First-principles data

At the r2SCAN level, an O vacancy in amorphous In-Ga-Zn oxide (In:Ga:Zn = 1:2:1) (mean over O sites bonded to 1 In + 2 Ga) (remark: a learned potential made the glass; not checked against measurements) shows an energy relative to the average O site (charge +2) of 0.11 eV. At the PBEsol on HSE06 geometries level, the (Va$_\text{O}$ + Va$_\text{O}$) complex in monoclinic ZrHfO$_{4}$ in Pc, #7 (polar orthorhombic phase, Hf and Zr in alternate (001) planes, charge -1, spin 1/2, on the O site with 2 Hf and 2 Zr at a mean 2.19 Å and the O site with 2 Hf and 2 Zr at a mean 2.19 Å, about C1 symmetry, nucleus: Hf with 7 O at 2.04 to 2.26 Å, 3.5 Å from the atom with the most spin) (remark: hardly checked against measurements for such a metal; this charge is never the stable one; the isotropic part lacks core polarization) shows an isotropic ¹⁷⁷Hf hyperfine coupling a of 10.2 MHz and an axial ¹⁷⁷Hf hyperfine coupling b (A∥ = a + 2b) of -0.53 MHz. At the transition-state theory on r2SCAN+rVV10 level, the reaction Hf(NMe2)4 → HfC8H24N4(H)* (in which the surface's O-H bond parts, with what it took from the surface in brackets; Hf(NMe2)4 = tetrakis(dimethylamido)hafnium) at a full inhibitor layer of iodoethane (bound by EtI → C2H5* + I*; 1.7 per nm²) on a-HfO$_{2}$ (6.7 OH/nm²) (1.19 nm² cell, gas at 10 Pa) (remark: not checked against measurements; crowded by its periodic images; from a constrained structure, not a true saddle; one patch of a glass that a learned potential made; other bonds change too; the product can fall back, so it assumes a further step that takes 1 s; with estimated vibrations) shows a log10 of the net rate per site in s⁻¹, ignoring competing reactions (150 °C) of 2.2, a log10 of the net rate per site in s⁻¹, ignoring competing reactions (250 °C) of -2.2 and a log10 of the net rate per site in s⁻¹, ignoring competing reactions (350 °C) of -5.2. According to transition-state theory on HSE06-D3(BJ)//r2SCAN+rVV10, the reaction Zn(CH3)2(g) + H* → ZnCH3* + CH4(g) (exchange with a surface group; the molecule's C atom bonds to the surface group's H atom, and the rest of the molecule stays on the surface) at a surface P atom on H-covered 2×2 InP(001) surface (one H on each dimer, 1.39 nm² cell) (remark: not checked against measurements) has a log10 of the rate of crossing the barrier in s⁻¹ (from the gas at 1 Torr, per free site, 400 °C) of -1.4, a log10 of the rate of crossing the barrier in s⁻¹ (from the gas at 1 Torr, per free site, 550 °C) of -0.7, a log10 of the rate of crossing the barrier in s⁻¹ (from the gas at 1 Torr, per free site, 700 °C) of -0.2, a log10 of the rate constant of crossing the barrier in s⁻¹ (from the adsorbed state, 400 °C) of 4.3, a log10 of the rate constant of crossing the barrier in s⁻¹ (from the adsorbed state, 550 °C) of 5.8 and a log10 of the rate constant of crossing the barrier in s⁻¹ (from the adsorbed state, 700 °C) of 6.8.